Simulation summary

At the PBE level, an ordered In0.5Ga0.5Sb(100) slab (space group No. 31) (6.7 Å slab) shows a CBM depth below vacuum of 4.3 eV. According to HSE06, a Ge3STe2(010) slab (space group No. 8) (6.1 Å slab) has a CBM depth below vacuum of 4.1 eV.